Computed values

r2SCAN+rVV10 predicts that TlLaBr6 in F222 has a formation energy from the elements of -1.31 eV/atom.
r2SCAN+U predicts that α-V2O5 in Pmmn has a formation energy from the elements of -2.29 eV/atom. In the lab, V2O5 (Pmmn) shows a formation enthalpy of -2.31 eV/atom (298 K).
r2SCAN+rVV10 gives monoclinic CuAgO2 in #12 a formation energy from the elements of -0.52 eV/atom.
HSE06+D3 gives rhombohedral ReAg2Cl6 in #148 a formation energy from the elements of -0.74 eV/atom.
r2SCAN+rVV10 predicts that rhombohedral RhCuK2Br6 in #148 (no spin) has a formation energy from the elements of -1.06 eV/atom.
r2SCAN+U predicts that orthorhombic MnBrCl2 in #71 has a formation energy from the elements of -1.06 eV/atom.
DFT-r2SCAN gives rhombohedral TaLiTeO6 in #146 a formation energy from the elements of -2.08 eV/atom.
DFT-r2SCAN gives cubic CuLaO3 a formation energy from the elements of -2.25 eV/atom.
r2SCAN+rVV10 predicts that rhombohedral WCrF6 in #148 has a formation energy from the elements of -2.69 eV/atom.
DFT-r2SCAN predicts that orthorhombic Bi2CaSr3 in #71 has a formation energy from the elements of -0.96 eV/atom.
DFT-r2SCAN gives Ra2BiScO6 in Fm-3m a formation energy from the elements of -2.60 eV/atom.
HSEsol predicts that NaGaSiS4 in I222 has a formation energy from the elements of -0.96 eV/atom.
r2SCAN+rVV10 predicts that tetragonal CuNbTi2 in #129 has a formation energy from the elements of -0.02 eV/atom.
r2SCAN+U gives orthorhombic VMnNaO4 in #43 a formation energy from the elements of -2.29 eV/atom.
r2SCAN+U predicts that monoclinic Mn3Li5O8 in #10 has a formation energy from the elements of -2.15 eV/atom.
DFT-PBE predicts that CsRh4P12 in Im-3 has a formation energy from the elements of -0.55 eV/atom.
DFT-r2SCAN gives HfNi4Pt in F-43m a formation energy from the elements of -0.52 eV/atom.
DFT-r2SCAN gives DyTl in Pm-3m a formation energy from the elements of -0.45 eV/atom.
DFT-PBE gives ErOs3Si2 in Imma a formation energy from the elements of -0.42 eV/atom.
DFT-PBE gives pyrite-type ZnS2 a formation energy from the elements of -0.37 eV/atom.
DFT-r2SCAN predicts that monoclinic RuOF3 in #5 has a formation energy from the elements of -1.70 eV/atom.
r2SCAN+rVV10 gives rhombohedral BiAgTe2 in #166 a formation energy from the elements of -0.18 eV/atom.
DFT-PBEsol predicts that beta-Rb2C2O4 has a formation energy from the elements of -1.60 eV/atom.
DFT-r2SCAN gives orthorhombic OsMgSi in #62 a formation energy from the elements of -0.38 eV/atom.